First-principles data

We ran r2SCAN+rVV10//rev-vdW-DF2 on CHOH_ads → COH_ads + H_ads on aluminum-terminated Ni2Al3(10-11) (remark: the same calculation in rev-vdW-DF2 missed its lab check) and found that its activation barrier relative to the adsorbed reactant is 1.58 eV.

When *CH3CH2CH2 → *CH3CH2CH + *H over Ir(100) is calculated with rev-vdW-DF2 (remark: this method missed its lab check), the activation barrier relative to the adsorbed reactant is 0.10 eV.

When the surface reaction AlH3* → AlH2* + H* on aluminum-terminated D023-ZrAl3(110) is calculated with rev-vdW-DF2 (remark: this method missed its lab check), the activation barrier relative to the adsorbed reactant is 0.35 eV and the apparent activation energy relative to the gas-phase reactant is -1.84 eV.

When the reaction SiCl4* → SiCl3* + Cl* on Co/Si-terminated CoSi(100) precovered with 1.9 (Cp) per nm² (A = 1.56 nm²) is calculated with r2SCAN+rVV10//rev-vdW-DF2 (remark: the same calculation in rev-vdW-DF2 missed its lab check on clean surfaces' barriers; DFT didn't follow the whole path; the slab's lower magnetic state isn't used), the activation barrier relative to the adsorbed reactant is 0.43 eV.

When the reaction Ni(iPr-dad)2* → Ni(iPr-dad)* + iPr-dad* on Ni/Si-terminated NiSi(111) precovered with 7.8 Ni per nm² (1.54 nm² cell, iPr-dad: 1,4-diisopropyl-1,4-diazabutadiene) is calculated with optB88-vdW//rev-vdW-DF2 (remark: the same calculation in rev-vdW-DF2 missed its lab check on clean surfaces' barriers; DFT didn't follow the whole path), the activation barrier relative to the adsorbed reactant is 1.19 eV and the apparent activation energy relative to the gas-phase reactant is -1.90 eV.

When the reaction Rh(PF3)* → Rh* + PF3* on Al/Rh-terminated RhAl(110) precovered with 11.9 Al per nm² (1.01 nm² cell) is calculated with RPBE//rev-vdW-DF2, the activation barrier relative to the adsorbed reactant is 0.62 eV, the reverse activation barrier from the separately adsorbed products is 0.12 eV and the difference in gas-referenced transition-state energy between the covered and clean surfaces (covered − clean) is -2.61 eV.

When CH3CH2OH* → CH2CH2OH* + H* on Ru(0001) with 1.3 1,5-cyclooctadiene molecules per nm² preadsorbed (1.59 nm² cell, cod: 1,5-cyclooctadiene) is calculated with RPBE//rev-vdW-DF2 (remark: the reactant is unbound in this method, so this means little), the activation barrier relative to the adsorbed reactant is 0.94 eV.

When the reaction Ni(iPr-amd)2* → Ni(iPr-amd)* + iPr-amd* on Al-terminated NiAl(100) (iPr-amd: N,N'-diisopropylacetamidinate) is calculated with optB88-vdW//rev-vdW-DF2 (remark: the same calculation in rev-vdW-DF2 missed its lab check; an adsorbed state has a lower form, perhaps behind a barrier; the path may rise further; only an estimate, as no saddle converged), the activation barrier relative to the adsorbed reactant is 0.40 eV.

When Mo(NH3)(CO)4(ad) → Mo(NH2)(CO)4(ad) + H(ad) on β-Mo2N(001) (Mo/N-terminated) is calculated with optB88-vdW//rev-vdW-DF2 (remark: the same calculation in rev-vdW-DF2 missed its lab check), the activation barrier relative to the adsorbed reactant is 1.11 eV.

We ran rev-vdW-DF2 on the reaction Rh(acac)(cod)* → Rh(cod)* + acac* on Rh(211) precovered with 4.5 Si per nm² (1.78 nm² cell, acac: acetylacetonate, cod: 1,5-cyclooctadiene) (remark: this method missed its lab check on clean surfaces' barriers; only an estimate, as no saddle converged) and found that its activation barrier relative to the adsorbed reactant is 0.33 eV and its apparent activation energy relative to the gas-phase reactant is -2.86 eV.

We ran optB88-vdW//rev-vdW-DF2 on the reaction CNH* → CN* + H* on Al/Ru-terminated RuAl(110) (remark: the same calculation in rev-vdW-DF2 missed its lab check) and found that its activation barrier relative to the adsorbed reactant is 0.61 eV.

When the reaction Mo(cyclo[C(CHCH3)CHCHCHCH])* → Mo* + cyclo[C(CHCH3)CHCHCHCH]* on Mo(110) is calculated with RPBE//rev-vdW-DF2 (remark: an adsorbate's ring lies on the surface, and has nearly left its metal), the activation barrier relative to the adsorbed reactant is 0.11 eV.